Task: estimate the r2SCAN+rVV10 result for the reaction [C4H9O3P]H* + HfCp(NMe2)3 → [C4H9O3P]Hf(C5H5)(NMe2)2* + HNMe2 (HfCp(NMe2)3 = (cyclopentadienyl)tris(dimethylamido)hafnium) at a full inhibitor layer of butylphosphonic acid (bound by BuPO3H2 + OH* → PC4H10O3* + H2O; 3.4 per nm²) on amorphous SiO₂ with 4.1 OH/nm² (1.45 nm² supercell) (remark: not checked against measurements; one patch of a glass that a learned potential made; the slab has a lower form; the top may be a constrained point on the way into the layer).
Answer: apparent activation energy relative to the separated reactants -0.44 eV